triclinic BaLa2Th(BO3)4 (100) surface (space group P-1) / r2SCAN meta-GGA / γ_surf 0.63 J m⁻²
Rb2TeS2 (space group Cmc21), (001) surface / r2SCAN+rVV10 / γ_surf 0.31 J m⁻²
Ga2Se5 (space group C2), (001) surface / r2SCAN meta-GGA / γ_surf 0.07 J m⁻²
Li5MgHf18N24 (space group Cmmm), (130) surface / r2SCAN meta-GGA / γ_surf 1.47 J m⁻²
MnCoSi4 (space group Cmce), (001) surface, no spin / r2SCAN meta-GGA (remark: may be polar) / γ_surf 2.20 J m⁻²
cubic ordered ZnSe0.75S0.25 (100) surface (space group P-43m) / r2SCAN meta-GGA / γ_surf 0.63 J m⁻²
monoclinic ordered Ag3Sn1.5Ge1.5Si2P6 (110) surface (space group Cm) / r2SCAN+rVV10 (remark: may be polar) / γ_surf 1.00 J m⁻²
Hf4TaNbAl2 (space group Amm2), (011) surface / r2SCAN meta-GGA / γ_surf 1.97 J m⁻²
orthorhombic BeSiP2 (210) surface (space group Pna2_1) / r2SCAN meta-GGA (remark: may be polar) / γ_surf 1.14 J m⁻²
hR24-WB3 (10-11) surface / r2SCAN meta-GGA / γ_surf 2.89 J m⁻²
tetragonal intermetallic CsAu2Cd2 (104) surface (space group I4/mmm) / r2SCAN+rVV10 / γ_surf 0.57 J m⁻²
hexagonal potassium lead thorium fluoride (K2Pb3ThF12) (space group P-6), (10-11) facet / r2SCAN meta-GGA / γ_surf 0.42 J m⁻²
NaAsN2 (space group I-42d), (101) surface / r2SCAN+rVV10 / γ_surf 1.85 J m⁻²
ternary skutterudite Ge3Ir2S3 (31-42) surface / r2SCAN+rVV10 / γ_surf 1.53 J m⁻²
ferroelectric LiTaO3 (11-20) surface (space group R3c) / r2SCAN meta-GGA (remark: perhaps lowered by a distortion) / γ_surf 1.44 J m⁻²
NiO2 (space group Fd-3m), (111) surface, no spin / r2SCAN meta-GGA / γ_surf 2.07 J m⁻²
HgZn3S4 (space group P-43m), (310) surface / r2SCAN+rVV10 / γ_surf 0.70 J m⁻²
hexagonal titanium vanadium carbide (TiVC2) (space group P6_3/mmc), (10-10) facet / r2SCAN meta-GGA / γ_surf 2.12 J m⁻²
cubic NOF3 (210) surface (space group Pa-3) / r2SCAN+rVV10 / γ_surf 0.09 J m⁻²
tetragonal intermetallic Pd2AgCd (110) surface (space group I4/mmm) / r2SCAN meta-GGA / γ_surf 1.37 J m⁻²
monoclinic ordered CsBr0.5Cl2.5 (001) surface (space group P2_1/m) / r2SCAN+rVV10 / γ_surf 0.19 J m⁻²
orthorhombic scandium vanadium cobalt boride (ScVCoB6) (space group Pmma), (112) facet, NM calculation / r2SCAN meta-GGA / γ_surf 2.65 J m⁻²
orthorhombic cadmium scandium oxide (CdSc2O4) (space group Pnma), (101) facet / r2SCAN meta-GGA / γ_surf 1.28 J m⁻²
PaRu3C (space group Pm-3m), (310) surface / r2SCAN+rVV10 / γ_surf 2.36 J m⁻²
SrZnBiH (space group P4/nmm), (100) surface / r2SCAN meta-GGA / γ_surf 0.52 J m⁻²
tetragonal magnesium gallium tin nitride (MgGa2SnN4) (space group I-42m), (112) facet / r2SCAN meta-GGA (remark: may be polar) / γ_surf 2.05 J m⁻²
trigonal intermetallic Mn3Co2Ni (10-12) surface (space group P-3m1) / r2SCAN meta-GGA / γ_surf 2.34 J m⁻²
Na4Pd2O (space group P4/nmm), (113) surface / r2SCAN meta-GGA / γ_surf 0.68 J m⁻²
tetragonal yttrium boride (YB4) (space group P4/mbm), (201) facet / r2SCAN meta-GGA / γ_surf 2.15 J m⁻²
rhombohedral intermetallic Sr2BeAl (0001) surface (space group R3m) / r2SCAN+rVV10 / γ_surf 0.34 J m⁻²
Mg3Rh4Al (space group Im-3m), (100) surface / r2SCAN meta-GGA / γ_surf 2.04 J m⁻²
ThOs4Sb12 (space group Im-3), (110) surface / r2SCAN meta-GGA (remark: may be polar) / γ_surf 1.20 J m⁻²